Simulation summary

Task: estimate the DD-PBE0 on HSE06 geometries result for a defect pair of lithium substituting for gallium and fluorine substituting for nitrogen in gallium(III) nitride (charge +1, spin 1/2, about Cs symmetry, nucleus: N with 4 Ga at 1.94 to 1.95 Å, 3.0 Å from the atom with the most spin).
Answer: ¹⁴N isotropic hyperfine coupling constant 3.01 MHz, axial part b of the ¹⁴N hyperfine interaction (A∥ = a_iso + 2b) 2.92 MHz, quadrupolar coupling constant C_Q for nitrogen-14 0.44 MHz and spin density integrated over the atom's Voronoi cell 0.052 electrons

Q: What does r²SCAN+rVV10 give for a Ni monomer on Au(100)?
A: The nearest Au neighbor distance at the minimum-energy binding site is 2.49 Å, the height h at the preferred adsorption site, above the top atom of the clean surface is 1.20 Å, the Bader charge q in the most favorable site is 0.40 e and the absolute value of the Hirshfeld-projected spin moment on the adatom, most stable site is 1.04 Bohr magnetons.

Task: estimate the DFT (LDA) result for a 5-layer stack of H-MoTe2 in AbA BcB AbA CaC AbA stacking (sites labeled bottom to top, uppercase for anions and lowercase for cations) (remark: not checked against measurements; the LDA lacks long-range dispersion).
Answer: binding energy per pair of adjacent layers 13.63 meV/Å²

Task: estimate the HSE06 ΔSCF on r²SCAN+rVV10 geometries result for an O atom (bonded to O, and to 2 Zr of the surface) of intact adsorbed O3 on ZrO2(-111) (monoclinic, clean surface) (0.75 nm⁻² coverage) (remark: its lab check passed, but had no case like this; less sure, as electrons probably drifted into a level that the hole pulls down).
Answer: O 1s BE (vs. E_vac of the adsorbate-free surface, one-point calibration to experiment) 537.12 eV and O 1s relative binding energy (substrate line set to zero) 1.94 eV

Q: What does LAK on r²SCAN geometries give for an H atom (neighbours Ga at 1.63 Å (which has 4 O), Zn at 1.66 Å (3 O); nearest O at 2.37 and 2.52 Å; H at 2.03 Å) at an O vacancy holding two H (charge 0; as two H on metals; the missing O was bonded to 2 Ga and 2 Zn; nearest metals Zn at 1.9 Å, Ga at 2.0 Å, Ga at 2.1 Å, Zn at 2.4 Å and Zn at 3.4 Å) in amorphous In-Ga-Zn oxide (In:Ga:Zn = 1:3:2) (remark: such values missed their lab check, which had only other elements; a learned potential made the glass)?
A: The ²H quadrupolar coupling constant (C_Q) is 0.076 MHz and the asymmetry parameter of the nuclear quadrupole interaction is 0.47.

Q: What does HSE06 on r²SCAN geometries give for an O atom (bonded to 2 In and 1 Ga; 2.78 Å from the defect) at an O vacancy (charge +2; the missing O was bonded to 3 In and 1 Ga; nearest metals Ga at 2.3 Å, In at 2.3 Å, In at 2.4 Å, In at 2.7 Å and Ga at 2.9 Å) in amorphous In-Ga-O with In:Ga = 1:2 (remark: such values missed their lab check; a learned potential made the glass)?
A: The C_Q(¹⁷O) is 6.56 MHz.

Task: estimate the r²SCAN+rVV10 result for tantalum substituting for antimony in stibnite (antimony sulfide) (4c site, 5-fold coordinated by sulfur, average site–S distance 2.70 Å).
Answer: tantalum Bader net charge at a total defect charge of +2 2.19 e, tantalum Bader net charge at a total defect charge of +1 2.04 e, tantalum Bader net charge at a total defect charge of -1 2.01 e and tantalum Bader net charge at a total defect charge of -2 1.82 e

Q: What does r²SCAN-D4/SMD//B3LYP-D4 give for the aqueous cleavage of the Ge-O bond of Ge(OH)3-OSiH3 (a cluster model of SiGe's oxide) by water (no further explicit waters, etchant at 1 mol/L, direct path with no adduct) (remark: this method missed its lab check)?
A: The overall free-energy barrier ΔG‡ (25 °C, largest climb from the reactants or any earlier minimum) is 93.0 kJ/mol and the lg(k/s⁻¹) per bond from Eyring theory in pure H2O at 25 °C is -3.5.

Task: estimate the r²SCAN+rVV10 result for the etch step (*O)Si(OH)3 + H2O(g) → *OH + Si(OH)4(g) (H2O breaking the last Si-O back bond, with a neighbouring group of the surface as the proton's relay; once the site has reacted with 2 H2O) on amorphous Si2N2O with 1.7 NH2, 3.4 OH and 3.4 NH per nm² (at the Si that starts bonded to O at 1.62, O at 1.63, O at 1.63 and O at 1.68 Å, whose 1.68 Å bond breaks, 1.18 nm² cell) (remark: one patch of a glass that a learned potential made; one site of one small amorphous model; the saddle covers only a later part of the step; the surface is metastable, as it has a lower form).
Answer: Si-O distance at the transition state (a bond that the reaction forms) 2.02 Å, N-H distance at the transition state (a bond that the reaction forms) 2.37 Å, O-H distance at the transition state (a bond that the reaction forms) 1.71 Å, scissile O–H bond length in the transition structure 0.98 Å, scissile N–H bond length in the transition structure 1.03 Å and scissile Si–O bond length in the transition structure 3.12 Å

Q: What does r²SCAN+rVV10 give for Al2O3 (amorphous) (remark: a learned potential made the glass)?
A: The ρ_m is 3.18 g/cm³.

Task: estimate the r²SCAN+rVV10//rev-vdW-DF2 result for C_ad on acac/Mo(110) with an acac areal density of 2.3 nm⁻² (1.75 nm² cell, acac: acetylacetonate) (remark: the same calculation in rev-vdW-DF2 missed its lab check on clean surfaces; the layer has a lower arrangement that the search missed).
Answer: energy of formation from CH4(g) and H2(g) 0.75 eV

Task: estimate the r²SCAN with half a core hole result for an O atom (neighbours In at 2.13 Å (which has 5 O), In at 2.29 Å (5 O), In at 2.32 Å (6 O), In at 2.33 Å (5 O); 2.4 Å from the defect) at an O vacancy (charge 0; the missing O was bonded to 3 In; nearest metals In at 1.9 Å, In at 1.9 Å, In at 2.5 Å, In at 3.0 Å and Ga at 3.4 Å) in amorphous InGaZnO_x (In/Ga/Zn molar ratio 3/2/1) (remark: such values missed their lab check; a learned potential made the glass).
Answer: O K-edge absorption onset shift relative to the same atom without the defect -0.42 eV and O K-edge absorption centroid shift relative to the same atom without the defect -0.53 eV